DFT results

formula; case; method; remark; binding energy (positive if bound) relative to a free H atom and a free OH radical (charge +2 before and after) [eV]; binding energy (positive if bound) relative to a free H atom and a free OH radical (charge 0 before and after) [eV]; binding energy (positive if bound) relative to a free H atom and a free OH radical (Fermi level at the VBM of 4H-SiC) [eV]; binding energy (positive if bound) relative to a free H atom and a free OH radical (Fermi level at mid-gap of 4H-SiC) [eV]; binding energy (positive if bound) relative to a free H atom and a free OH radical (Fermi level at the CBM of 4H-SiC) [eV]
O vacancy with added H and OH near the interface of nitrided SiO2 on the polar faces of 4H-SiC; 0.9 Å into the amorphous SiO2 from interface 1, the Si face, (0001), of 4H-SiC against nitrided SiO2; HISS; "one site in one model; a lower structure may be missing; not checked against measurements"; 8.99; 7.35; 8.99; 7.35; 7.35